Computed values

| Formula | System | Theory | Remark | Result |
|---|---|---|---|---|
| an interstitial N2 molecule in amorphous In-Ga-Zn oxide (In:Ga:Zn = 1:1:4) | at a site beside a void where it rests at charge 0 as an N2 molecule, with N bonded to no metal, and N bonded to Zn at 2.46 Å, Fermi level at the conduction band minimum, against N2 gas | HSE | a learned potential made the glass; not checked against measurements; without dispersion; one site in one model; includes a lasting rearrangement of the glass | defect formation energy E^f[X^q] for q = 0 1.50 eV |
| Ni(CH2CHCH2)Cp adsorbed on Ni/Si-terminated NiSi(111) precovered with 2.6 Si per nm² | 1.16 nm² cell | rev-vdW-DF2 | this method missed its lab check on clean surfaces | formation energy with respect to gas-phase allyl(cyclopentadienyl)nickel -1.87 eV |
| CH2CH2OH adsorbed on Cl-precovered Mo(110) with 8.9 Cl atoms per nm² | 1.12 nm² cell | r²SCAN+rVV10//rev-vdW-DF2 | the same calculation in rev-vdW-DF2 missed its lab check on clean surfaces; the layer rearranges into a higher form than its reference, and a lower one may exist | energy of formation from CH4(g), H2O(g) and H2(g) 2.78 eV; adsorption energy difference from the bare surface (positive if weaker) 1.87 eV |
| Na interstitial near the amorphous SiO2/amorphous InGaZnO4 interface | 1.7 Å into the amorphous SiO2 from interface 2, bonded to 5 O at charge +1, Fermi level at the VBM of amorphous InGaZnO4, against bcc Na | r²SCAN | one site in one model; not checked against measurements | E^f (q = +1) -4.15 eV |
| V_Ge near the interface of SiO2 on a strain-relaxed Si0.25Ge0.75(001) substrate | 9.0 Å into the Si0.25Ge0.75 from interface 2, at a site bonded to 3 Ge + 1 Si, Fermi level at the VBM of Si0.25Ge0.75, against Ge | r²SCAN | one site in one model; a nearby site is lower; a lower state of another sort isn't counted; not checked against measurements | E^f (q = 0) 3.38 eV; E^f (q = -1) 3.39 eV |
| COOH adsorbed on Ru(10-15) precovered with 5.9 C2H5 per nm² | 1.35 nm² cell | rev-vdW-DF2 | this method missed its lab check on clean surfaces; the layer rearranges into a higher form than its reference, and a lower one may exist; the layer has a lower arrangement that the search missed; the search may have missed a lower arrangement of the layer | energy of formation from H2O(g), CH4(g) and H2(g) 1.38 eV; adsorption energy difference from the bare surface (positive if weaker) 0.61 eV |
| Pt(CH3)3Cp adsorbed on Si-terminated PtSi(011) (axes b < a < c) precovered with 17.7 Pt per nm² | 1.58 nm² cell | rev-vdW-DF2 | this method missed its lab check on clean surfaces | formation energy (against Pt(CH3)3Cp(g)) -1.89 eV |
| SiH2I on the Si-terminated IrSi(011) surface (axes b < a < c) with a precoverage of 5.1 F per nm² | 1.57 nm² cell | optB88-vdW//rev-vdW-DF2 | the same calculation in rev-vdW-DF2 missed its lab check on clean surfaces; a bond is so stretched that an adsorbate may be little more than its pieces; an adsorbed state may be short-lived | energy of formation from SiH4(g), HI(g) and H2(g) -2.68 eV |
| adsorbed BH2 on Rh(100) | - | optB88-vdW//rev-vdW-DF2 | the same calculation in rev-vdW-DF2 missed its lab check | formation energy (reference species: BH3(g), H2(g)) -2.46 eV |
| Ir(cod) adsorbed on Ir(100) | cod: 1,5-cyclooctadiene | rev-vdW-DF2 | this method missed its lab check | formation energy relative to Ir(s), CH4(g) and H2(g) 5.73 eV |
| Ga replacing Al near the interface of an amorphous Al2O3 layer on amorphous InGaZnO4 | 2.0 Å into the amorphous Al2O3 from interface 2, at a site bonded to 4 O, Fermi level at the VBM of amorphous InGaZnO4, against α-Ga and fcc Al | r²SCAN | one site in one model; not checked against measurements | E^f (q = 0) 3.12 eV |
| atomic H adsorbed on Al-terminated RuAl(100) precovered with 2.5 acac per nm² | 1.61 nm² cell, acac: acetylacetonate | r²SCAN+rVV10//rev-vdW-DF2 | the same calculation in rev-vdW-DF2 missed its lab check on clean surfaces | H2(g)-referenced formation energy -0.22 eV |
| an O vacancy near the interface of orthorhombic Hf0.5Zr0.5O2(100) on amorphous Al2O3 | 1.9 Å into the amorphous Al2O3 from interface 2, at a site bonded to 3 Al, Fermi level at the VBM of orthorhombic Hf0.5Zr0.5O2, against O2 molecules | HSE | one site in one model; not converged with the cell's size; not checked against measurements | E^f (q = +1) 3.43 eV; E^f (q = 0) 6.44 eV |
| a-In-Ga-Zn-O (In:Ga:Zn = 4:1:1) containing an O_i defect | at a site where it rests at charge 0 as a peroxide ion, with O bonded to Zn at 2.08 Å, In at 2.16 Å, and O bonded to In at 2.18 Å, In at 2.31 Å, Zn at 2.36 Å, Fermi level at the conduction band minimum, against ½O2 | HISS | a learned potential made the glass; not checked against measurements, and a related check on crystals missed; one site in one model | defect formation energy E^f[X^q] for q = -2 -1.40 eV |
| Zr(cyclo[CCHCHCHCH])(N(CH3)2)3 adsorbed on Al-terminated D023-ZrAl3(110) | - | rev-vdW-DF2 | this method missed its lab check | formation energy relative to Zr(s), CH4(g), NH3(g) and H2(g) 7.29 eV |
| adsorbed H atom on the mixed Al–Rh termination of RhAl(110) in the presence of preadsorbed O (8.9 atoms nm⁻²) | 1.01 nm² cell | RPBE//rev-vdW-DF2 | the same calculation in rev-vdW-DF2 missed its lab check on clean surfaces; the surface itself rearranges; may include a further rebuilding of the surface | H2(g)-referenced formation energy -0.11 eV; adsorption energy difference from the bare surface (positive if weaker) 0.26 eV |
| SiH2CH3 adsorbed on Si-terminated CoSi2(111) precovered with 3.6 CO per nm² | 1.12 nm² cell | optB88-vdW//rev-vdW-DF2 | the same calculation in rev-vdW-DF2 missed its lab check on clean surfaces | energy of formation from CH4(g), SiH4(g) and H2(g) -0.36 eV; adsorption energy difference from the bare surface (positive if weaker) 0.22 eV |
| O_i near the m-ZrO2(001)/a-SiO2 interface | 3.6 Å into the monoclinic ZrO2 from interface 1, bonded to 1 O + 3 Zr at charge +2, bonded to 3 Zr at charge -2, Fermi level at the VBM of monoclinic ZrO2, against O2 molecules | HSE | one site in one model; its depth differs with its charge; not checked against measurements | E^f (q = +2) -1.42 eV; E^f (q = +1) 0.49 eV; E^f (q = -1) 4.27 eV |
| Ta(cyclo[CCHCHCHCH])Cp adsorbed on N-terminated ε-TaN(10-11) | - | RPBE//rev-vdW-DF2 | the same calculation in rev-vdW-DF2 missed its lab check; an adsorbate's ring lies on the surface, and has nearly left its metal | formation energy relative to Ta(s), CH4(g) and H2(g) 11.04 eV |
| a-In-Sn-Zn-O (In:Sn:Zn = 3:1:2) containing an H_i defect | mean over 3 sites with 2 In around the hydroxyl's O, Fermi level at the conduction band minimum, against ½H2 | HSE | a learned potential made the glass; not checked against measurements | defect formation energy E^f[X^q] for q = +1 -1.21 eV |
| H interstitial near the SiO2–Si(001) interface | 1.2 Å into the Si from interface 1, bonded to 2 Si at charge +1, bonded to 1 Si at charge -1, Fermi level at the VBM of Si, against H2 molecules | r²SCAN | one site in one model; not checked against measurements | E^f (q = +1) 0.67 eV; E^f (q = 0) 1.17 eV; E^f (q = -1) 1.60 eV |
| fluorine substituting for oxygen in amorphous indium gallium zinc oxide (In:Ga:Zn = 10:1:1) | at an O site originally bonded to Ga at 1.86 Å, Ga at 1.87 Å, Zn at 1.97 Å, Fermi level at the conduction band minimum, against ½F2 and ½O2 | HISS | a learned potential made the glass; not checked against measurements; one site in one model; includes a lasting rearrangement of the glass | defect formation energy E^f[X^q] for q = +1 -1.62 eV |
| atomic H adsorbed on Al/Sc-terminated Al3Sc(111) precovered with 2.5 Me-amd per nm² | 2.03 nm² cell, Me-amd: N,N'-dimethylacetamidinate | optB88-vdW//rev-vdW-DF2 | the same calculation in rev-vdW-DF2 missed its lab check on clean surfaces | H2(g)-referenced formation energy -0.37 eV |
| near-interface W vacancy in the amorphous HfO2/monolayer WSe2 stack | 3.2 Å into the monolayer WSe2 from interface 1, at a site bonded to 6 Se, Fermi level at the VBM of monolayer WSe2, against bcc W | HSE06+D3(BJ) | one site in one model; the defect moves or rebonds away from this site; not converged with the cell's size; a hybrid's energy for a metal is a doubtful reference; not checked against measurements | E^f (q = +3) 4.76 eV |